DFT results

TiO2(101) (anatase, clean surface), Si atom (bonded to 4 F, and to O of the surface) of intact adsorbed SiF4, coverage 0.86 per nm² / r²SCAN ΔSCF on r²SCAN+rVV10 geometries (remark: its lab check passed, but had no case like this; at best metastable, as a reacted form is lower) / Si 2p3/2 binding energy (referenced to the vacuum level of the adsorbate-free surface, calibrated to one measured line): 109.20 eV
dried amorphous SiO2, with strained, exposed Si and 1.4 free OH per nm², surface Si atom (bonded to 4 O, and to N of the adsorbate; 1.4 Å below the adsorbate-free surface's top heavy atom) beside intact adsorbed Sn(NMe2)4, coverage 0.69 per nm² / HSE06 ΔSCF on r²SCAN+rVV10 geometries (remark: its lab check passed, but had no case like this; one small patch, and a learned potential made the glass; the surface is metastable, as it has a lower form) / Si 2p3/2 binding energy (referenced to the vacuum level of the adsorbate-free surface, calibrated to one measured line): 109.12 eV / Si 2p3/2 chemical shift referenced to the substrate's own Si 2p3/2 line: 0.27 eV
uncovered (100) face of Si0.5Ge0.5, reconstructed into asymmetric dimers with primitive (2×2) periodicity, Si atom (in Cl3Si; bonded to 3 Cl, and to Ge of the surface) of reacted SiCl4 (split into Cl3Si (on Ge) and Cl (on Si)), coverage 0.82 per nm² / PBEsol ΔSCF on r²SCAN+rVV10 geometries (remark: its lab check passed, but had no case like this; one random arrangement of the alloy; other products may be lower) / Si 2p3/2 binding energy (referenced to the vacuum level of the adsorbate-free surface, calibrated to one measured line): 107.08 eV / Si 2p3/2 chemical shift referenced to the substrate's own Si 2p3/2 line: 2.79 eV